crystal & space group & theory & formation energy from the elements [eV per atom] \\
\hline
orthorhombic Y2InSe & Cmcm, orthorhombic & r²SCAN+rVV10 & -1.3 \\